| crystal | theory | remark | binding energy at the global-minimum site with respect to the free atom, positive if bound [eV] | saddle-point energy for permeation relative to the free atom [eV] | energy change from an adatom on the pristine sheet to the most stable site [eV] | ETS for penetration vs. adatom on the pristine sheet [eV] |
|---|---|---|---|---|---|---|
| Fe adatom on free-standing 1L 1H-MoS2 with one top-face S atom exchanged for O | rev-vdW-DF2 on r2SCAN+rVV10 geometries | the same calculation in r2SCAN+rVV10 missed its lab check | 2.32 | 0.43 | -0.03 | 2.71 |